DFT results

Formula; Space group; System; Method; Remark; Anisotropic component (A∥ − A_iso)/2 of the ⁹¹Zr hyperfine tensor [MHz]
m-zirconium oxide; -; complex formed by C on the O site and Cl on the O site, charge 0, spin 1/2, on the O site with 4 Zr at a mean 2.21 Å and the O site with 3 Zr at a mean 2.09 Å, about C1 symmetry, nucleus: Zr with 6 O at 2.03 to 2.22 Å and 1 Cl at 2.44 Å, 4.71 Å from the atom with the most spin; r2SCAN on HSE06 geometries; "this charge is never the stable one; the isotropic part lacks core polarization; in a test radical the isotropic part was over 25% off the all-electron value"; -2.48
HfZrO4; Pc; F on O's site next to Y on Hf's site, polar orthorhombic phase, Hf and Zr in alternate (001) planes, charge -1, spin 1/2, on the O site with 1 Hf and 2 Zr at a mean 2.11 Å, about C1 symmetry, nucleus: Zr with 6 O at 2.11 to 2.39 Å and 1 F at 2.18 Å, with the most spin; PBEsol on HSE06 geometries; "hardly checked against measurements for such a metal; this charge is never the stable one; the orbital term is left out, and may be large; the isotropic part lacks core polarization"; -11.7